Within HSE06 ΔSCF on r²SCAN+rVV10 geometries, a C atom (in a molecule with no bond to the surface; bonded to 2 H and 2 C; one of 2 alike) of intact adsorbed BuNH2 on α-cristobalite SiO2(101) with 4.9 single silanols per nm² (coverage 0.61 per nm²) (remark: its lab check passed, but had no case like this) is found to have a BE(C 1s) relative to E_vac of the surface prior to adsorption (single-line experimental calibration) of 290.24 eV.